Calculated properties

[DFT (r2SCAN)] Ag8Al7MoF32 in #2: bulk modulus K = 59 GPa
[DFT (r2SCAN)] MgZrTa2O8 in #15: bulk modulus K = 126 GPa
[DFT (r2SCAN)] GaAlAs2 in Pna21: bulk modulus K = 74 GPa
[r2SCAN+U] MgNi2O3 in #71: bulk modulus K = 197 GPa
[r2SCAN+rVV10] BeReON2H in #160: bulk modulus K = 231 GPa
[DFT (r2SCAN)] W7Re2B4C7 in #156: bulk modulus K = 390 GPa
[r2SCAN+rVV10] SiSe2 in #164: bulk modulus K = 40 GPa
[DFT (r2SCAN)] Zr7C3S6 in #162: bulk modulus K = 120 GPa
[DFT (r2SCAN)] Mn2RuAg in P4/nmm: bulk modulus K = 120 GPa
[DFT (r2SCAN)] Nd2HfN3 in #164: bulk modulus K = 186 GPa
[DFT (r2SCAN)] Y2MgCu2 in #127: bulk modulus K = 65 GPa
[DFT (r2SCAN)] GaGeO3 in #162: bulk modulus K = 137 GPa